Computed values

Na2ReO3 in P63/mcm / r2SCAN / energy offset between the first and second valence bands 0.00 eV
LaCu3S3 in R-3 / r2SCAN / energy offset between the first and second valence bands 0.00 eV
La<sub>2</sub>CuAsS<sub>5</sub> in Cmc2<sub>1</sub> / r2SCAN / energy offset between the first and second valence bands 0.50 eV
Ag<sub>6</sub>TeS<sub>2</sub> in C2/c / r2SCAN / energy offset between the first and second valence bands 0.42 eV
LaNbRh2Sb2 in Pmn21 / r2SCAN / energy offset between the first and second valence bands 0.16 eV
C13H9BCl3N in P-1 / r2SCAN+rVV10 / energy offset between the first and second valence bands 0.00 eV
BaTeSe2 in P2/m / r2SCAN+rVV10 / energy offset between the first and second valence bands 0.76 eV
danburite (CaSi<sub>2</sub>B<sub>2</sub>O<sub>8</sub>) / r2SCAN / energy offset between the first and second valence bands 0.00 eV
C<sub>8</sub>H<sub>12</sub>S<sub>2</sub> in Cmce / r2SCAN+rVV10 / energy offset between the first and second valence bands 0.40 eV
Na<sub>3</sub>I<sub>2</sub>Br in I4/mmm / r2SCAN+rVV10 / energy offset between the first and second valence bands 0.00 eV
Cs<sub>2</sub>KSmCl<sub>6</sub> in Fm-3m / r2SCAN+rVV10 / energy offset between the first and second valence bands 0.00 eV
Cu<sub>2</sub>SiO<sub>3</sub> in Imm2 / r2SCAN / energy offset between the first and second valence bands 0.16 eV
Ba<sub>2</sub>ZrTiS<sub>6</sub> in R-3m / r2SCAN / energy offset between the first and second valence bands 0.09 eV
Na<sub>2</sub>HfSi<sub>4</sub>O<sub>11</sub> in C2/c / r2SCAN / energy offset between the first and second valence bands 0.01 eV
CsPaI6 in R-3m / r2SCAN+rVV10 / energy offset between the first and second valence bands 0.70 eV
GaSiPS in P3m1 / r2SCAN+rVV10 / energy offset between the first and second valence bands 1.33 eV